According to r²SCAN, tetragonal PtDySb [I-4m2] (external pressure of 3 GPa) has a calculated band gap of 0.00 eV.